First-principles data

polar o-phase (Pca21) Hf0.5Zr0.5O2 (111) layer between two grounded Ir (111) contacts, 6 cation planes thick, ordered alloy, fcc Ir strained to fit the film, abrupt single-domain model, polarization counted from cubic fluorite, with 1 O removed for each outermost cation at its top interface, polarized away from the top interface, planes counted from the interface that the polarization points away from
functional: r²SCAN+rVV10
remark: not checked against measurements
mean Bader charge per cation in cation plane 1: 2.24 e
mean Bader charge per cation in cation plane 2: 2.67 e
mean Bader charge per cation in cation plane 3: 2.67 e
mean Bader charge per cation in cation plane 4: 2.67 e
mean Bader charge per cation in cation plane 5: 2.67 e
mean Bader charge per cation in cation plane 6: 2.54 e

PtAl2 in Fm-3m, cubic, Sc_Al defect, chemical potentials bounded by the elemental phases or spontaneous vacancy formation, competing compounds not considered
functional: r2SCAN
remark: not checked against measurements
heat of solution of bulk scandium at the Pt-rich limit: -1.53 eV
heat of solution of bulk scandium at the Al-rich limit: -0.08 eV

Ga dangling bond with two As and one O back-bond near the Al2O3/Ga-terminated GaAs(001) interface, 0.8 Å into the GaAs from interface 1, the upper cation-terminated (001) face of GaAs against Al2O3, total charge 0, reaction: among the atoms of Ga-H + H′2, a step that breaks Al-H and H-H and forms Ga-H and H-H
functional: RPBE
remark: one path at one site in one model; the start was held apart, and is no minimum; not checked against measurements
ΔE_rxn: -0.96 eV

HCOOH adsorbate on Ru(10-15) with a preadsorbed chd density of 1.2 nm⁻², 1.69 nm² cell, chd: 1,3-cyclohexadiene
functional: RPBE//rev-vdW-DF2
remark: the same calculation in rev-vdW-DF2 missed its lab check on clean surfaces
adsorbate binding energy (negative = attractive): -0.31 eV

2H-MoSe2 (P63/mmc) with a substitutional Mn_Mo density of 6.7×10²⁰ cm⁻³ (4.17% of the Mo sublattice), bulk, neutral dopants in a periodic supercell, pristine r2SCAN+rVV10 lattice constants, C2v site symmetry, SOC neglected
functional: TASK on r²SCAN+rVV10 geometries
remark: not checked against measurements; another form is close in energy, and other methods may prefer it
calculated occupied–unoccupied gap of the doped cell on the sampled k-grid: 0.353 eV

near-interface P vacancy, HfO2 on In-terminated (001) InP, site 8.0 Å inside InP from interface 1, where the upper (001) face of InP, terminated by cations, meets HfO2, with 4 In nearest neighbours
functional: HISS
remark: one site in one model; shallow levels aren't counted
stable defect charge at EF − EV = 0, with EV that of InP: 3 e
stable charge q at the InP conduction-band edge Fermi level position: -1 e

amorphous La2Si2O7, one H2 molecule, at one cell's bottleneck, in a ring of 2 La, 3 Si and 5 O atoms, centred 1.76 Å from the nearest atom of the undisturbed glass, closest contact H to O 1.96 Å, at the transition state
functional: r²SCAN+rVV10
remark: a learned potential made the glass; a structure isn't fully relaxed; the top is approximate, as no saddle converged
highest harmonic frequency of the guest (host atoms fixed): 4410 cm⁻¹
2nd highest guest harmonic frequency in the frozen-host approximation: 930 cm⁻¹
3rd highest harmonic vibrational wavenumber of the guest in the rigid glass: 650 cm⁻¹
harmonic wavenumber ν̃ of the 4th highest guest mode in a rigid glass matrix: 540 cm⁻¹
harmonic wavenumber ν̃ of the 5th highest guest mode in a rigid glass matrix: 440 cm⁻¹

bilayer of GaSe-type Ga2SSe (S-Ga-Ga-Se from the bottom) in AbbA BaaB stacking, stacking order: bottom → top, anions: uppercase
functional: HSE06 on r²SCAN+rVV10 geometries
remark: not checked against measurements
VBM relative to the vacuum level above (at 0.17 of the way from Γ to K): -6.029 eV
proportion of the valence-band-edge state localised in layer 1 from the bottom: 64 %
proportion of the valence-band-edge state localised in layer 2 from the bottom: 36 %
M-point conduction-band minimum (CBM) measured from the upper-surface vacuum level: -3.430 eV
share of the CBM partial charge density in layer 1 from the bottom: 16 %
share of the CBM partial charge density in layer 2 from the bottom: 84 %

vapor-phase ligand metathesis of SiH3N(CH3)2 with SiF4 giving SiH2FN(CH3)2 and SiHF3
functional: transition-state theory with Eckart tunneling on PW6B95-D3(BJ)//ωB97X-D3(BJ)
remark: not checked against measurements
log₁₀ of the second-order rate constant (cm³ molecule⁻¹ s⁻¹) in the infinite-pressure limit at 100 °C: -31.8
log₁₀ of the second-order rate constant (cm³ molecule⁻¹ s⁻¹) in the infinite-pressure limit at 200 °C: -28.2
log₁₀ of the second-order rate constant (cm³ molecule⁻¹ s⁻¹) in the infinite-pressure limit at 300 °C: -25.8
log₁₀ of the second-order rate constant (cm³ molecule⁻¹ s⁻¹) in the infinite-pressure limit at 400 °C: -24.1

unsupported 6-cation-layer slab model of the (11-20) surface of α-Al2O3 (corundum, R-3c), top and bottom surfaces each with 1 × (3 O removed, 2 N put in their place) per 36 Å² in-plane cell, indices in the 4.8 × 4.8 × 13.0 Å basis
functional: r²SCAN+rVV10
remark: not checked against measurements; the k-mesh can miss a band edge
Eea relative to the bulk conduction-band edge (mean of both sides): 0.45 eV

amorphous In-Ga-O with In:Ga = 3:1, O atom (neighbours Ga at 1.86 Å (which has 4 O), In at 2.09 Å (5 O), In at 2.22 Å (5 O); 2.57 Å from the defect) at an O vacancy (charge 0; the missing O was bonded to 3 In and 1 Ga; nearest metals Ga at 1.6 Å, In at 2.0 Å, In at 2.3 Å, In at 2.7 Å and Ga at 3.4 Å)
functional: LAK with a full core hole on r²SCAN geometries
remark: such values missed their lab check; a learned potential made the glass; it may ionize in a larger cell
O K-edge XAS onset shift vs. the same atom in the defect-free structure: -0.45 eV
O K-edge NEXAFS centroid shift referenced to the same atom without the defect: -0.07 eV

one Si atom filling a single Ni vacancy 4.3 Å beneath the Al-terminated (100) facet of NiAl
functional: rev-vdW-DF2
z(Si) − z(top atoms of clean surface): -4.10 Å
deviation of the silicon atom from the regular lattice position: 0.21 Å
d_min(Si–Ni): 2.41 Å
d_min(Si–Al): 2.60 Å
q_Bader(Si): -1.34 e
largest atomic displacement in the host lattice: 0.32 Å

HfZrO4 in Cmmm, Sc on Zr's site
functional: DD-RSH-CAM
remark: this method missed its lab check on levels
emission FWHM at room temperature for electron capture in charge state 0: 0.78 eV

B4 ZnO, As_O defect, spin magnetic moments of 2 and 1 μB in charge states +1 and 0, respectively
functional: DD-r²SCAN
remark: such values missed their lab check
vertical photoluminescence energy for electron capture at charge +1: 0.87 eV
vertical absorption energy for exciting an electron from the defect at charge 0 to the conduction band: 2.27 eV
vertical luminescence energy for valence-band hole capture, initial defect charge 0: 1.08 eV
vertical photoionisation energy for hole release from charge state +1: 2.48 eV

a-InGaZnO4 obtained at a quenching rate of 3 K ps⁻¹, Ga atom (bonded to 4 O; 2.87 Å from the defect) at interstitial H (charge -1; as a hydroxyl; nearest metals Zn at 2.5 Å, In at 2.6 Å, In at 2.7 Å, In at 2.7 Å and In at 2.7 Å)
functional: HSE06 on r²SCAN geometries
remark: such values missed their lab check; a learned potential made the glass; metals trap two of the electrons, and in HSE06 such forms are almost never as stable as charge +1; includes a lasting rearrangement of the glass
⁷¹Ga quadrupolar coupling constant C_Q: -10.6 MHz

(10-10) facet of LaCl3, reaction La(OH)2* + Cl* → La vacancy + LaCl(OH)2(g) at a top La atom (originally bonded to 8 Cl), simulation cell with a 1.96 nm² cross-section parallel to the surface
functional: RPBE//r²SCAN+rVV10
remark: not checked against measurements
desorption energy of the volatile etch product: 2.98 eV

wurtzite GaN in P63mc, Sn on Ga's site next to interstitial N, charge 0, C1 but nearly Cs symmetry, local vibrational mode: the 2nd highest of 4
functional: PBEsol at r²SCAN's lattice
harmonic vibrational frequency: 767 cm⁻¹

Co in P63/mmc, hexagonal, phosphorus diffusing interstitially, FM, fastest principal direction, in-plane ((001)), p(P2) = 1 bar, ideal dilute limit, compound formation suppressed
functional: RPBE + harmonic transition-state theory
remark: not checked against measurements
log₁₀[Φ/(atoms m⁻¹ s⁻¹)] at 100 °C: -2.4
log₁₀[Φ/(atoms m⁻¹ s⁻¹)] at 400 °C: 6.9
log₁₀[Φ/(atoms m⁻¹ s⁻¹)] at 800 °C: 11.3

Si–Si bond-breaking reaction of OH⁻ with SiH3-SiH3, a cluster model for silicon, in water, etchant 1 mol dm⁻³, 1 additional explicit solvent water, associative mechanism
functional: PBE0-D3(BJ)/SMD//B3LYP-D4
remark: this method missed its lab check; the change with temperature is unreliable; with so few waters the barrier may be far off
log10 of the pseudo-first-order Eyring rate constant per bond in s⁻¹ at 80 °C and 1 mol/L etchant: 6.2

the reaction SiH2I2* → SiH2I* + I* on Si-terminated PtSi(011) (axes b < a < c) precovered with 17.7 Pt per nm², 1.58 nm² cell
functional: rev-vdW-DF2
remark: not checked against measurements; an adsorbed state may be short-lived; it may split as it lands; the surface itself rearranges
energy of reaction with all species adsorbed separately: -1.57 eV

tetragonal MoB
functional: RPBE
remark: not checked against measurements
total Fermi surface area, summed over both spins: 29.0 Å⁻²
mean Fermi velocity vF: 6.07 ×10⁵ m/s
electronic density of states at the Fermi energy, N(EF): 0.333 states/(eV atom)

amorphous In-Ga-Zn oxide (In:Ga:Zn = 1:1:4), O atom (of a hydroxyl; neighbours Ga at 1.87 Å (which has 4 O), Ga at 1.94 Å (5 O); H at 0.990 Å; 0.99 Å from the defect) at interstitial H (charge +1; as a hydroxyl; nearest metals Zn at 2.3 Å, Ga at 2.4 Å, Zn at 2.5 Å, Ga at 2.6 Å and Zn at 3.1 Å)
functional: HSE06 ΔSCF on r²SCAN geometries
remark: a learned potential made the glass; includes a lasting rearrangement of the glass; without the cell's charged background, about 0.2 eV higher per unit of positive charge
O 1s binding energy relative to the average for oxygen in the defect-free film: 1.70 eV

GaSb (F-43m) with 6.25% of the Ga atoms replaced by Si (1.1×10²¹ cm⁻³), periodically arranged neutral impurities, cell dimensions from r2SCAN+rVV10 for the undoped crystal, no spin-orbit interaction
functional: LAK on r²SCAN geometries
remark: not checked against measurements
carrier group velocity at the Fermi surface divided by that of the pristine host band, corrected for the array's zone folding: 0.99
unfolded spectral weight at the Fermi level: 88 %
fraction of the band's weight on silicon at the Fermi surface: 6.2 %
host band weight on the substitution site before doping (at the Fermi surface): 2.9 %

monoclinic HfO2, C_O-La_Hf, charge -2, spin 1/2, on the O site with 4 Hf at a mean 2.20 Å, about C1 symmetry, nucleus: O with 3 Hf at 2.04 to 2.17 Å, 2.85 Å from the atom with the most spin
functional: HSE06
¹⁷O A-tensor eigenvalue of smallest magnitude: -7.43 MHz
intermediate-magnitude principal value of the ¹⁷O hyperfine tensor: -7.57 MHz
¹⁷O A-tensor eigenvalue of largest magnitude: -21.6 MHz
core-polarization contribution to the ¹⁷O isotropic hyperfine coupling constant: 3.63 MHz